{"compound": "Mg8Pd2Sn3", "space_group": "Cmmm, No. 65", "system": "V_Mg^{×} defect (9-fold site), 26-atom cell, from the pure elements", "method": "TM", "remark": "doubtful: it includes the strain energy of another functional's geometry", "E_f [eV]": 0.95}
{"compound": "fluorite-type plutonium dihydride", "system": "V_H^{×} defect, 24-atom cell, H-rich", "method": "MACE-MPA-0 (machine-learned potential)", "remark": "not the ground state", "E_f [eV]": 1.16}